Ca3 P1 Sb2 in P6$_{3}$, #173 was studied in r2SCAN meta-GGA, where its formation energy equals -1.10 eV per atom.
Within r2SCAN meta-GGA, C3 Hf3 Mo1 N1 in Amm2, #38 is found to have a cell parameter a of 3.191 Å, a b lattice parameter of 6.397 Å, a length of lattice vector c of 9.146 Å, a ρ of 12.12 g/cm^3, an average nearest-neighbor distance of 2.220 Å and a mean separation ⟨d⟩ between molybdenum and its 6 closest neighbors of 2.252 Å.